Simulation summary

BP (F-43m) with Te on 1.56% of the P sites (6.7×10²⁰ cm⁻³), periodic array of neutral dopants, at the undoped r2SCAN lattice, no spin-orbit coupling by HSE06 on r²SCAN geometries (remark: this method missed its lab check) → calculated band gap change of the undoped host at the same electron concentration in a jellium background -0.021 eV, electron optical mass in the jellium-doped pure host at equal carrier density 0.368 m0, unscreened plasma energy ħω_p of the undoped host at the same electron density in jellium 1.58 eV
the reaction Ir(MeCp)(cod)* → Ir(cyclo[CCH2CH2CHCHCH2CH2CH])(MeCp)* + H* on Ir(111) precovered with 5.0 O per nm², 1.61 nm² cell, cod: 1,5-cyclooctadiene by rev-vdW-DF2 (remark: this method missed its lab check on clean surfaces' barriers) → barrier height from the adsorbed reactant to the transition state 0.93 eV
gas-phase dissociation CoCp(C4H6)⁻ (rearranged) → CoCp⁻ + 1,3-C4H6, ligand: butadiene by ωB97M-V//ωB97X-D3(BJ) (remark: not checked against measurements; the double hybrid and the other functionals disagree; a ground state's spin is unsure; a structure keeps a stray imaginary mode) → fragmentation energy at 0 K 1.79 eV
alpha-quartz silica, Li interstitial defect next to Mg substituting for Si, total spin moment of 1 μB in the 0 charge state and 0 μB in the -1 charge state by HISS (remark: this method missed its lab check) → transition level ε(0/-) measured from the VBM 2.70 eV, transition level ε(0/-) measured down from the CBM 6.28 eV
pristine W(110), C atom (in C4H10O2P; bonded to 2 H and 2 C; one of 2 alike) of reacted BuPO3H2 (split into C4H10O2P (on W) and OH (on W)), at a coverage of 0.67/nm² by r²SCAN ΔSCF on r²SCAN+rVV10 geometries (remark: its lab check passed, but had no case like this; other products may be lower) → C 1s core-level binding energy (CLBE, Fermi-level reference, aligned to one measured peak) 284.55 eV
amorphous Ga2O3, O atom (bonded to 3 Ga; 2.90 Å from the defect) at interstitial H (charge -1; as H on metal; nearest metals Ga at 1.6 Å, Ga at 2.0 Å, Ga at 3.1 Å, Ga at 3.6 Å and Ga at 3.6 Å) by LAK on r²SCAN geometries (remark: such values missed their lab check; a learned potential made the glass; usually not the lowest form at this charge) → ¹⁷O quadrupolar coupling constant C_Q 5.54 MHz
amorphous In-Zn oxide (In:Zn = 5:1), In atom (with a share of the trapped electrons; neighbours O at 2.06, 2.14 and 2.21 Å; nearest metal In at 2.94 Å; 1.52 Å from the defect) at an O vacancy with one H 2.8 Å away (charge -1; as H on metal; the missing O was bonded to 3 In; the metals nearest to the vacant site are In at 1.5 Å, In at 1.9 Å, In at 2.3 Å, In at 2.8 Å and In at 3.4 Å) by r²SCAN ΔSCF (remark: not checked against measurements; a learned potential made the glass; metals trap two of the electrons, and in HSE06 such forms are almost never as stable as charge +1; without the cell's charged background, about 0.2 eV higher per unit of positive charge) → E_B(In 3d) − ⟨E_B(In 3d, defect-free film)⟩ 0.15 eV
polar orthorhombic (Pca2_1) ZrO2, Sr on 3.12% of cation sites, compensating O vacancies on 1.56% of O sites, uncompensated O vacancies on 1.56% of O sites, cell and ions relaxed to zero stress, single Zr31SrO62 SQS cell by r²SCAN+rVV10 (remark: not checked against measurements) → cell parameter a 5.277 angstrom, lattice constant b 5.062 angstrom, unit-cell edge c 5.100 angstrom